## AlInS3 (space group Cc, no. 9)
PBEsol results
E_form: -0.81 eV atom⁻¹

## Ba2SiSe4 (space group P21/m, no. 11)
SevenNet-l3i5 (machine-learned potential) results
E_form: -1.47 eV atom⁻¹

## Ti3S2Se4 (space group P-3m1, no. 164)
r2SCAN+D3(BJ) results
E_form: -1.39 eV atom⁻¹

## BiCdBaH (space group P3m1, no. 156)
HSE06 results
E_form: -0.63 eV atom⁻¹

## NbLiTe2 (space group P63/mmc, no. 194)
PET-OMat-S (machine-learned potential) results
E_form: -0.69 eV atom⁻¹

## Ag2SrTe2 (space group P-3m1, no. 164)
optB88-vdW results
E_form: -0.75 eV atom⁻¹

## CaYPd4Ga2 (space group P-6m2)
TM results
E_form: -0.75 eV atom⁻¹

## GaAuZr4N2 (space group P-6m2, no. 187)
HSE06 results
E_form: -1.21 eV atom⁻¹

## V2CSn MAX phase (space group P63/mmc, no. 194)
SevenNet-0 (machine-learned potential) results
E_form: -0.41 eV atom⁻¹

## Ta2CN (space group Amm2, no. 38)
r2SCAN+rVV10 results
E_form: -0.88 eV atom⁻¹

## Ni6ZrSi4 (space group P-6m2, no. 187)
LDA results
E_form: -0.77 eV atom⁻¹

## Ti4C2SnP (space group P-6m2, no. 187)
PET-OMAD-S (machine-learned potential) results
E_form: -0.99 eV atom⁻¹

## CdMgCa10 (space group I4/mmm, no. 139)
PBEsol results
E_form: -0.07 eV atom⁻¹

## CuRh2Zr (space group P4/mmm, no. 123)
rev-vdW-DF2 results
E_form: -0.58 eV atom⁻¹

## Zn3Ni2Sr (space group P6/mmm, no. 191)
MS0 results
E_form: -0.19 eV atom⁻¹

## lithium hexafluorosilicate (space group P-31m, no. 162)
PBEsol results
E_form: -3.14 eV atom⁻¹
expt.: Li2SiF6 (P321): formation enthalpy -2880 kJ/mol (298.15 K)

## ZnRbCsTe (space group F-43m, no. 216)
PBEsol+D3(BJ) results
E_form: -0.48 eV atom⁻¹

## CuAuF6 (space group R-3, no. 148)
PBEsol results
E_form: -1.17 eV atom⁻¹

## In2Cu4La (space group I4/mmm, no. 139)
HSE06 results
remark: doubtful: it includes the strain energy of another functional's geometry
E_form: -0.25 eV atom⁻¹

## Cs2AlH5 (space group P4/mmm)
LDA results
E_form: -0.38 eV atom⁻¹

## InLaSe2 (space group Pmn21, no. 31)
TM results
E_form: -1.41 eV atom⁻¹

## Zn2MgGe3 (space group Cmmm, no. 65)
PBEsol results
E_form: 0.08 eV atom⁻¹

## Ti2IrRh (space group Fm-3m)
RPA@r2SCAN results
E_form: -0.77 eV atom⁻¹

## Zr2CN4 (space group P-3m1, no. 164)
PET-MAD-S 1.6 (machine-learned potential) results
E_form: -1.34 eV atom⁻¹